Sc5Rh4Si10 (P4/mbm): calculated and measured properties

### Band gap
| source | value | notes |
|---|---|---|
| experiment | 0 eV | a metal, no gap |
| r2SCAN | 0.00 eV | calculated |

### Superconducting temperature
| source | value | notes |
|---|---|---|
| experiment | 8.54 K | - |
| experiment | 8.5 K | Sc5Co4Si10 type, tetragonal |
| PBEsol | 5.7 K | calculated |
| PBEsol, by Allen and Dynes formula | 6.5 K | calculated |
| PBEsol, by McMillan's formula | 6.2 K | calculated |